Simulation summary

hydroxylated (101) face of α-cristobalite SiO2 with 4.9 OH nm⁻² present as single silanols, band of the Si-O stretch of O bonded to Mo and Si (mixed with the Mo-O stretch of O bonded to Mo and Si; rock of CH3 bonded to C; one mode per cell) at the reacting site after the step O-MoCl4* + AlEt3 → O-MoEtCl3* + AlEt2Cl (earlier: MoCl5 binds at O-H and loses Cl as HCl), slab model with a cell area of 1.6 nm² by rev-vdW-DF2 (remark: not checked against measurements; the product may have lower forms) → integrated IR absorption intensity per cell, polarised along the surface normal 130 km/mol
(0001) face of beta-Si3N4 carrying 6.0 NH2 sites and 6.0 NH sites per nm², band of the symmetric N-H stretch of weakly hydrogen-bonded NH2 bonded to Si (2 modes per cell) at the reacting site after the step N-H* + SiPh(OMe)3 → N-SiPh(OMe)2* + MeOH, slab model with a cell area of 1.5 nm² by r2SCAN+rVV10 (remark: not checked against measurements; the product may have lower forms) → integrated IR absorption intensity per cell, polarised along the surface normal 14 km/mol
Si(110) with adsorbed H covering the rest of the surface, band of the bend of SiH bonded to three Si (4 modes per cell) beside the reacting site before the step AsH3(g) → AsH2* + H* (at two bonded surface atoms (bare Si and bare Si)), slab model with a cell area of 1.3 nm² by GGA-PBEsol (remark: not checked against measurements) → integrated IR absorption intensity per cell, polarised along the surface normal 1.7 km/mol
amorphous InGaZnO4 with 6.9 OH per nm², band of the bend of OH bonded to Ga and In (mixed with the antisymmetric deformation of SiH3 bonded to O; the higher in wavenumber of 2 such; 2 modes per cell) at the reacting site before the step O-H* + O-SiH3* → (O)2SiH2* + H2 (earlier: SiH3(NiPr2) binds at O-H and loses NiPr2 as HNiPr2), 1.2 nm² cell by GGA-PBEsol (remark: not checked against measurements; one small patch, and a learned potential made the glass) → integrated IR absorption intensity per cell, polarised along the surface normal 21 km/mol
Ru(0001), with a quarter layer of O in hcp hollows (2×2), band of the rock of CH3 bonded to C (mixed with the twist of CH2 bonded to C and Zn; the 3rd highest in wavenumber of 4 such; 3 modes per cell) at the reacting site after the step ZnEt2 → ZnEt* + Et*, 1.0 nm² cell by rev-vdW-DF2 (remark: not checked against measurements; the product may have lower forms) → integrated IR absorption intensity per cell, polarised along the surface normal 1.4 km/mol
bare Mo(110), band of the antisymmetric stretch of H bonded to Mo and Si (mixed with the symmetric stretch of H bonded to Mo and Si; 2 modes per cell) at the reacting site after the step SiH2Cl2 → SiH2Cl* + Cl*, 1.1 nm² cell by rev-vdW-DF2 (remark: not checked against measurements; the product may have lower forms) → integrated IR absorption intensity per cell, polarised along the surface normal 11 km/mol
Ge(110) with adsorbed H covering the rest of the surface, band of the bend of GeH bonded to three Ge (4 modes per cell) at the reacting site after the step SiH2Cl2(g) → SiHCl2* + H* (at two bonded surface atoms (bare Ge and bare Ge)), slab model with a cell area of 1.4 nm² by r2SCAN+rVV10 (remark: not checked against measurements; the product may have lower forms) → integrated IR absorption intensity per cell, polarised along the surface normal 2.2 km/mol
hydroxylated α-Al2O3(0001) with a bridging OH density of 15.3 nm⁻², band of the bend of OH bonded to two Al (the 2nd highest in wavenumber of 4 such; one mode per cell) at the reacting site after the step O-SiMe3* + AlMe3 → O-AlMe2* + SiMe4 (earlier: SiMe3(NMe2) binds at O-H and loses NMe2 as HNMe2), slab model with a cell area of 1.4 nm² by r2SCAN+rVV10 (remark: not checked against measurements; the product may have lower forms) → integrated IR absorption intensity per cell, polarised along the surface normal 33 km/mol
hydroxylated monoclinic HfO2(-111), with 2.3 terminal OH and 2.3 bridging OH per nm², band of the skeletal bend at C bonded to C and two O (mixed with the skeletal bend at C bonded to C and three F; one mode per cell) at the reacting site after the step OH* + CF3COOH → O2CCF3* + H2O, 1.3 nm² cell by GGA-PBEsol (remark: not checked against measurements; the product may have lower forms) → integrated IR absorption intensity per cell, polarised along the surface normal 0.8 km/mol